First-principles data

bilayer of WSSe (Se-W-S from the bottom) on MoSSe (Se-Mo-S from the bottom) in AbA BaB stacking, sites labeled bottom to top, uppercase for anions and lowercase for cations, strained to the same lattice parameter / rev-vdW-DF2 (remark: not checked against measurements) / valence band edge E_v relative to the vacuum above the top surface: -5.961 eV / conduction band minimum relative to the top vacuum level: -5.196 eV
bare Ru(0001) surface, HfCl4 adsorbed on a full inhibitor layer of 2,2,6,6-tetramethyl-3,5-heptanedione (enol) (bound by Hthd → C11H19O2* + ½ H2; 1.9 per nm²), less one molecule per cell,, 10 Pa gas pressure, 1.57 nm² cell / transition-state theory on rev-vdW-DF2//r2SCAN+rVV10 (remark: not checked against measurements; with estimated vibrations) / log10(θ) at adsorption-desorption equilibrium for the intact molecule, 250 °C, reactions ignored: 0.0
Ca-doped tetragonal (P42/nmc) HfO₂ with Ca on 6.25% of cation sites and compensating vacancies on 3.12% of O sites, on a (111) polar-phase template at -2% epitaxial strain, in its own energetically favored orientation, one Hf₃₀Ca₂O₆₂ quasirandom configuration / r2SCAN+rVV10 (remark: not checked against measurements; the tetragonal cell is distorted, and is tetragonal only on average) / orientationally averaged ε_∞: 4.61
gas-phase dissociative electron attachment e⁻ + Sn(vinyl)3 → Sn(vinyl)2⁻ + C2H3 / PBE0-D3(BJ)//ωB97X-D3(BJ) (remark: not checked against measurements) / minimum energy thermochemically required for the reaction at 0 K: 0.75 eV